Computed values

formula	symmetry	case	method	formation energy [eV per atom]	observed
Ba2TiPoO6	R-3	-	HSE06	-2.5	-
BiZrTh	I4/mmm	-	r2SCAN+rVV10	-0.5	-
Li$_4$NH	R$\bar{3}$m	-	r²SCAN	-0.4	-
Rb$_6$OSe$_2$	P$\bar{3}$	-	HSE06+D3	-1.2	-
Sn$_2$Sb$_2$Te$_5$	P$\bar{3}$m1	-	r2SCAN+rVV10	-0.2	-
CaPt3As	P4/nmm	-	r²SCAN	-0.8	-
RbCO$_2$Cl	C2/m	-	HSE06	-1.6	-
HBr phase III	Cmc21	-	r²SCAN	-0.3	-
TaMgN$_2$	R$\bar{3}$m	-	r²SCAN	-1.3	-
marcasite RuP$_2$	-	-	r²SCAN	-0.7	-
VBaLiO$_4$	I$\bar{4}$	-	r²SCAN	-2.9	-
BiSbS$_3$	P2$_1$/m	-	PBEsol	-0.3	-
MgBiLiO$_4$	Imma	-	r²SCAN	-1.8	-
Li$_2$SiCl$_6$	Fm$\bar{3}$m	-	r²SCAN	-1.4	-
NaRaF3	I4/mcm	-	r2SCAN+rVV10	-3.6	-
CdSiSe2S	C2/m	-	r²SCAN	-0.7	-
B2S3	P-6c2	-	r2SCAN+rVV10	-0.4	B2S3 (phase not stated): formation enthalpy = -57 kcal/mol (298 K)
α-GaGeTe	-	-	vdW-DF3-opt2	-0.2	-
rhombohedral AlF$_3$	-	-	r2SCAN+rVV10	-3.9	formation enthalpy = -1490 kJ/mol, or -3.861 eV/atom (298 K)
TiSi$_3$S$_8$	P$\bar{4}$	-	vdW-DF-cx	-0.8	-
Na$_5$As$_2$H	I4$_1$md	-	r²SCAN	-0.5	-
Rb2ZrV2O8	P-3	-	r²SCAN	-2.8	-
Cu$_2$LaTl$_3$Te$_4$	C2/m	-	r2SCAN+rVV10	-0.6	-
B$_2$TeO$_6$	P2$_1$/c	-	r²SCAN	-1.6	-
TlKCl$_2$	P4/mmm	-	optB86b-vdW	-1.6	-
VB3O7	P1	-	r²SCAN	-2.5	-
BaSr4O5	I4/mmm	-	r2SCAN+rVV10	-3.0	-
ThBeAlH	P3m1	-	r²SCAN	-0.4	-
LaBN2	P-6	-	r²SCAN	-1.3	-
PdNaCsBr$_6$	F$\bar{4}$3m	nonmagnetic calculation	r2SCAN+rVV10	-0.9	-
BaThF6	P-6m2	-	r²SCAN	-4.3	-
TaFeSb	P63mc	-	r²SCAN	0.2	-